Relaxed structures from a DFT study of the aqueous cleavage of the Ge-Ge bond of GeH(GeH3)(OH)-GeH3 (a cluster model of germanium) by acid hydrolysis with H3O⁺; 3 further explicit waters

They can include metastable forms and fragments. Learned potentials proposed many of the starting structures.

The reactants' complex (3 Ge, 17 H and 5 O atoms, charge +1, singlet), relaxed in B3LYP-D4 in a continuum of water:
25
pbc="F F F"
O 1.163 0.936 0.766
Ge 0.171 -0.035 2.099
Ge -1.296 1.697 2.993
Ge -0.873 -1.881 0.889
O 2.676 -0.557 -0.657
O -0.968 0.411 -2.75
O -0.424 2.184 -0.791
O 0.896 -1.637 -2.444
H 0.541 1.453 0.123
H 1.33 -0.448 3.025
H -2.212 2.197 1.861
H -0.457 2.864 3.541
H -2.147 1.084 4.118
H -1.753 -1.301 -0.231
H -1.748 -2.682 1.871
H 0.202 -2.803 0.285
H 1.79 0.356 0.194
H 3.354 -0.056 -1.138
H 2.097 -0.957 -1.352
H -1.85 0.019 -2.655
H -0.343 -0.345 -2.653
H -0.677 1.541 -1.508
H -1.236 2.342 -0.283
H 0.51 -2.42 -2.017
H 1.256 -1.96 -3.286

The products' complex (3 Ge, 17 H and 5 O atoms, charge +1, singlet), relaxed in B3LYP-D4 in a continuum of water:
25
pbc="F F F"
O -1.422 0.23 -0.574
Ge -1.005 1.462 0.732
Ge -1.282 0.29 2.843
Ge 0.986 1.506 -3.253
O 2.185 -0.541 0.327
O 0.789 1.77 0.556
O -0.672 -3.364 1.407
O 0.131 -1.801 -0.496
H -1.531 -3.779 1.224
H -1.737 2.756 0.346
H -1.212 1.311 3.988
H -2.643 -0.42 2.83
H -0.139 -0.73 2.961
H 1.382 2.702 -2.368
H 1.482 1.746 -4.69
H -0.547 1.368 -3.261
H 1.614 0.22 -2.694
H 2.865 -0.451 -0.359
H -1.469 0.623 -1.463
H -0.535 -1.022 -0.575
H 0.993 2.382 -0.171
H 1.767 0.357 0.409
H -0.814 -2.839 2.213
H 1.012 -1.36 -0.177
H -0.2 -2.415 0.246

The products' complex (3 Ge, 17 H and 5 O atoms, charge +1, singlet), relaxed in B3LYP-D4 in a continuum of water:
25
pbc="F F F"
O 0.929 1.27 0.465
Ge 0.416 -0.449 0.38
Ge -1.96 -0.773 -0.08
Ge -1.537 -0.415 3.998
O 0.339 0.35 -3.154
O 3.85 -0.997 -1.225
O 1.265 -1.057 -1.232
O -0.62 2.396 -1.577
H -1.126 0.579 2.897
H 1.233 -1.187 1.441
H -2.623 0.611 -0.057
H -2.547 -1.683 1.007
H -2.081 -1.42 -1.467
H -1.08 0.122 5.367
H -3.067 -0.578 3.992
H -0.871 -1.775 3.728
H -0.397 -0.087 -3.612
H -0.065 1.111 -2.669
H 0.411 1.804 -0.18
H 4.185 -0.166 -0.849
H 4.228 -1.694 -0.664
H 0.922 -0.543 -2.058
H 2.284 -1.028 -1.224
H -1.557 2.3 -1.339
H -0.529 3.309 -1.893
